First-principles data

Formula  Space group  Case  Method  Remark  WF [eV]  lab value
ordered Zr0.2Ti0.8N(100) surface  C2/m  17.5-Å-thick slab  BLYP  -  3.2  -
Pb4S2SnTe3(11-20) surface  R-3m  6.6-Å-thick slab  BLYP  -  3.7  -
C4Ti3W(11-20) surface  R-3m  4.6-Å-thick slab  GGA-PBEsol  -  4.2  -
orthorhombic indium(II) sulfide(010) surface  Pnnm  16.0-Å-thick slab  HSE06  doubtful: the k-mesh, or the interpolation on it, may be too coarse  4.3  -
hcp hafnium metal(10-10) surface  -  11.0-Å-thick slab  GGA-PBE  -  3.9  Hf (P63/mmc): work function = 3.53 eV (thermionic)
dinickel boride (Ni2B)  I4/mcm  (101)-oriented surface, 6.4-Å-thick slab  GGA-PBE  -  4.7  -
MnNi2  -  slab cut parallel to the (110) plane, thickness: approx. 8 Å  GGA-PBE  -  4.4  -
ordered Hf0.5Ti0.5Si(010) surface  Pmc2_1  5.1-Å-thick slab  GGA-PBEsol  -  4.2  -
MoP  P-6m2  (11-20) surface, 4.8 Å film  GGA-PBEsol  -  4.8  -
hexagonal chromium disilicide(0001) surface  -  8.5-Å-thick slab  GGA-PBEsol  doubtful  4.2  CrSi2 (P6222): work function = 3.78 eV
FeB-type hafnium monosilicide(100) surface  -  13.7-Å-thick slab  r²SCAN  -  2.7  -
CoRuSi2  -  slab cut parallel to the (001) plane, ~9 Å thick, outermost Ru replaced by Ni  GGA-PBEsol  -  4.7  -
Ag3Ni2  -  slab cut parallel to the (100) plane, ~8 Å thick, outermost Ag replaced by Au  GGA-PBEsol  -  5.1  -
iron palladium (FePd)  P6_3/mmc  (10-10)-oriented surface, 6.9-Å-thick slab  GGA-PBEsol  -  4.9  -
211 MAX phase AlCTi2(10-10) surface  -  13.3-Å-thick slab  GGA-PBE  -  3.7  -
AgCoSn2(100) surface  Pmn2_1  3.9-Å-thick slab  r²SCAN  -  4.0  -
PtTe  R-3m  (11-20) surface, 4.0 Å film  WC  -  4.6  -
beryllium (Be)  P6_3/mmc  (11-20)-oriented surface, 13.6-Å-thick slab  GGA-PBE  -  3.9  Be (P63/mmc): work function = 5 eV (photoelectric effect)
delta1-molybdenum mononitride(11-20) surface  -  8.6-Å-thick slab  r²SCAN  -  4.4  MoN (phase not stated): work function = 5.33 eV (capacitor top electrode material)
dhcp aluminium(0001) surface  -  11.6-Å-thick slab  rSCAN  -  4.2  Al (Fm-3m): work function = 4.08 eV (approximate, electrode metal)
C2SiW(11-20) surface  R3m  4.7-Å-thick slab  GGA-PBEsol  -  4.5  -
ordered Sn0.5Ge0.5(10-10) surface  P-3m1  H-terminated 11.1 Å slab  GGA-PBEsol  -  4.3  -
palladium (Pd)  -  slab cut parallel to the (10-10) plane, ~9 Å thick, outermost Pd replaced by Pt  GGA-PBEsol  -  5.7  -
indium monobismuthide (InBi)  P4/nmm  (100)-oriented surface, 12.2-Å-thick slab  GGA-PBE  -  4.0  -